First-principles data

Q: What does HSE06 on r2SCAN geometries give for an O atom (bonded to 1 In and 3 Zn; 3.44 Å from the defect) at an O vacancy (charge +2; the missing O was bonded to 3 In; nearest metals In at 2.0 Å, In at 2.3 Å, Zn at 3.3 Å, In at 3.3 Å and In at 3.6 Å) in a-InZnO (In:Zn = 2:1) (remark: such values missed their lab check; a learned potential made the glass; the structure isn't a minimum in HSE06; includes a lasting rearrangement of the glass)?
A: The ¹⁷O QCC (C_Q) is -3.00 MHz.

Task: estimate the LAK on r2SCAN geometries result for an O atom (bonded to 4 In at 2.13 to 2.64 Å) in a-InGaO (In:Ga = 3:1) (defect-free quenched configuration #8) (remark: such values missed their lab check; a learned potential made the glass).
Answer: ¹⁷O QCC (C_Q) 3.97 MHz

Q: What does LAK on r2SCAN geometries give for an O atom (bonded to 2 In and 2 Zn; 3.25 Å from the defect) at interstitial H (charge -1; as a hydroxyl; nearest metals Zn at 2.4 Å, Zn at 2.5 Å, Zn at 2.8 Å, Zn at 2.8 Å and Zn at 2.8 Å) in a-InZnO (In:Zn = 1:1) (remark: such values missed their lab check; a learned potential made the glass; it may ionize in a larger cell; metals trap two of the electrons, and in HSE06 such forms are almost never as stable as charge +1)?
A: The ¹⁷O QCC (C_Q) is 2.39 MHz.

Q: What does r2SCAN with semicore states give for an O atom (bonded to 3 In and 1 Zn at 2.03 to 2.40 Å) in amorphous oxide with a metal composition of In:Ga:Zn = 2:1:2 (defect-free quenched configuration #7) (remark: such values missed their lab check; a learned potential made the glass)?
A: The ¹⁷O QCC (C_Q) is 4.81 MHz.

Q: What does LAK on r2SCAN geometries give for an O atom (bonded to 3 In and 1 Zn; 3.20 Å from the defect) at an O vacancy (charge 0; the missing O was bonded to 2 In and 2 Zn; nearest metals Zn at 1.5 Å, In at 1.9 Å, In at 2.0 Å, Zn at 2.9 Å and Zn at 3.5 Å) in amorphous oxide with a metal composition of In:Ga:Zn = 5:1:3 (remark: such values missed their lab check; a learned potential made the glass; the structure isn't a minimum in HSE06)?
A: The ¹⁷O QCC (C_Q) is -1.97 MHz.

Q: What does HSE06 on r2SCAN geometries give for an O atom (bonded to 4 In; 2.55 Å from the defect) at an O vacancy holding two H (charge 0; as two H on metals; the missing O was bonded to 2 In and 1 Zn; nearest metals Zn at 1.9 Å, In at 2.2 Å, In at 2.4 Å, Zn at 3.2 Å and In at 3.4 Å) in a-InZnO (In:Zn = 5:1) (remark: such values missed their lab check; a learned potential made the glass; the structure isn't a minimum in HSE06)?
A: The ¹⁷O QCC (C_Q) is -3.65 MHz.

Task: estimate the LAK on r2SCAN geometries result for an O atom (bonded to 2 Ga and 1 Zn; 3.55 Å from the defect) at an O vacancy (charge +2; the missing O was bonded to 1 Ga and 3 Zn; nearest metals Ga at 2.1 Å, Zn at 2.7 Å, Zn at 2.8 Å, Zn at 2.9 Å and Ga at 3.2 Å) in amorphous Ga-Zn oxide (Ga:Zn = 1:1) (remark: such values missed their lab check; a learned potential made the glass; includes a lasting rearrangement of the glass).
Answer: ¹⁷O QCC (C_Q) 5.35 MHz

Q: What does r2SCAN with semicore states give for an O atom (bonded to 1 In, 1 Ga and 1 Zn at 1.80 to 2.09 Å) in amorphous oxide with a metal composition of In:Ga:Zn = 1:4:1 (defect-free quenched configuration #7) (remark: such values missed their lab check; a learned potential made the glass)?
A: The ¹⁷O QCC (C_Q) is -5.66 MHz.